Simulation summary

rhombohedral In4C3 [No. 166]
functional: GGA-PBEsol
electronic DOS in a window of about ±0.2 eV centered on the Fermi energy: 0.051 states/eV per atom
G_VRH: 55.87 GPa
aggregate Young's modulus Y (VRH): 142.7 GPa
elastic tensor component C11: 200.0 GPa
elastic tensor component C12: 92.49 GPa
elastic tensor component C13: 55.39 GPa